DFT results

1. gas-phase reaction HF + Si(OH)3(Si(OH)3) → SiH(OH)3 + SiF(OH)3, second reactant: a molecular model of an oxygen vacancy, which is an Si-Si bond; surface modeled: silica: ωB97M-V//ωB97X-D3(BJ) (remark: not checked against measurements) reaction enthalpy at 298 K -179.3 kJ/mol, Gibbs energy of reaction at 100 °C and 1 bar -195.5 kJ/mol, Gibbs energy of reaction at 200 °C and 1 bar -200.3 kJ/mol, Gibbs energy of reaction at 300 °C and 1 bar -205.1 kJ/mol, Gibbs energy of reaction at 400 °C and 1 bar -209.9 kJ/mol